First-principles data

cubic B$_{4}$SbP$_{3}$ (P$\bar{4}$3m) by PET-MAD-S 1.6 (machine-learned potential) -> ΔH$_{mix}$ relative to BP (F$\bar{4}$3m) and BSb (F$\bar{4}$3m) 126.9 meV/atom